{"compound": "reaction dmap* + H2O* → Hdmap* + OH* on Cu(111)", "system": "Hdmap: 1-dimethylamino-2-propanol, dmap: 1-dimethylamino-2-propoxide", "method": "RPBE//rev-vdW-DF2", "remark": "not checked against measurements", "reaction energy (each species adsorbed separately) [eV]": 0.20}
{"compound": "C11b MoSi2(110) / 4 atomic planes of rock-salt TiN(001) / C11b MoSi2(110) junction", "system": "bottom layer first, near-coincidence cell with 6, 12 and 6 surface unit cells, strain no more than 2.5%, twist angles between neighbouring crystals' close-packed directions θ1 = 3°, θ2 = 3°", "method": "LAK + Landauer transport", "remark": "the same calculation in r2SCAN missed its lab check on sharp joins of pure metals; an idealized interface; sensitive to the cell, as the crystal has few channels", "specific resistance [fΩ m²]": 14.3, "mean electron reflection probability [%]": 59.6, "Landauer conductance per area [×10¹⁵ S/m²]": 0.04160}
{"compound": "amorphous In-Ga-Zn oxide (In:Ga:Zn = 1:1:2)", "system": "O atom (bonded to 1 In, 1 Ga and 2 Zn; to 2 In and 2 Zn without the defect; 2.46 Å from the defect) at interstitial H (charge -1; as H on metal; nearest metals In at 1.8 Å, In at 1.9 Å, Zn at 2.2 Å, Zn at 2.9 Å and Zn at 3.2 Å)", "method": "r²SCAN", "remark": "not checked against measurements; a learned potential made the glass; usually not the lowest form at this charge; includes a lasting rearrangement of the glass; without the cell's charged background, about 0.2 eV higher per unit of positive charge; with the core hole its sign may differ", "initial-state O 1s binding-energy shift (relative to its element's mean in the defect-free film) [eV]": -0.14, "initial-state O 1s binding-energy shift (relative to the same atom without the defect) [eV]": -0.18}
{"compound": "clean (001) face of TiSi2 in the C54 structure", "system": "C atom (bonded to H, 2 C and Co, and to Ti of the surface; C-C 1.43 Å, C-Co 2.16 Å, C-surface Ti 2.33 Å) of intact adsorbed CoCp2, surface coverage 0.64 nm⁻²", "method": "r2SCAN ΔSCF on r2SCAN+rVV10 geometries", "remark": "its lab check passed, but had no case like this; the thin slab distorts; the surface is metastable, as it has a lower form; partly dissociated, with a bond stretched by over 18%", "core-level C 1s binding energy (from the Fermi level, calibrated to one measured line) [eV]": 284.61}
{"compound": "parallel-stacked bilayer WSe2 in AbA BcB registry", "system": "out-of-plane pressure of 8 GPa, stacking labeled bottom to top, anions in uppercase", "method": "optB86b-vdW", "remark": "not checked against measurements", "electrostatic potential step (vacuum above minus below) [mV]": -127.9, "interlayer shear mode of rigid layers [cm-1]": 29.0, "interlayer breathing mode of rigid layers [cm-1]": 51.1, "splitting of the top two valence bands at K [meV]": 162, "mean electrostatic potential at the upper layer's atoms minus the lower's [mV]": -124.1}
{"compound": "isolated Pd⁰–Ag⁰ atom pair", "system": "positive sign corresponds to δ+ on Ag, lowest electronic state obtained", "method": "scalar-relativistic r2SCAN", "dipole moment (0.8 Å apart) [D]": -0.61, "dipole moment (0.9 Å apart) [D]": -0.89, "dipole moment (1 Å apart) [D]": -0.14, "dipole moment (1.1 Å apart) [D]": -0.25, "dipole moment (1.2 Å apart) [D]": -1.47, "dipole moment (1.3 Å apart) [D]": -0.65}
{"compound": "one W adatom on free-standing monolayer 1H-MoS2 carrying a columnar O double substitution of S", "method": "rev-vdW-DF2 on r2SCAN+rVV10 geometries", "remark": "the same calculation in r2SCAN+rVV10 missed its lab check; a lower state that displaces an atom of the sheet isn't counted", "binding energy (at its deepest site, against the free atom, positive if bound) [eV]": 5.14, "energy relative to an adatom on the pristine sheet (at its deepest site) [eV]": -3.00}
{"compound": "amorphous SiO2 surface with Si-CH3 species at an areal density of 4.1 nm⁻²", "system": "C atom (in C11H20O2; bonded to 2 C and O) of reacted 2,2,6,6-tetramethyl-3,5-heptanedione (enol) (turned into C12H23O2 (with CH3 from the slab, on Si)), surface coverage 0.34 nm⁻²", "method": "HSE06 ΔSCF on r2SCAN+rVV10 geometries", "remark": "its lab check passed, but had no case like this; one small patch, and a learned potential made the glass; other products may be lower", "core-level C 1s binding energy (from the vacuum level of the adsorbate-free surface, calibrated to one measured line) [eV]": 290.65}